olivine-type calcium orthogermanate
functional: DFT-HSE06
optical permittivity ε$_{opt}$: 2.86
lowest zone-center optical phonon frequency: 71 cm-1
maximum phonon frequency ω$_{max}$ at Γ (with NAC): 820 cm-1

tetragonal Ni$_{6}$Zn$_{2}$C (P4/mmm, no. 123)
functional: DFT-r2SCAN
volumetric mass density: 8.60 g cm⁻³
signed distance to the hull of all other phases (positive above): 63 meV atom⁻¹
cohesive energy of the solid: 4.36 eV/atom
N(E$_{F}$): 0.18 per eV per atom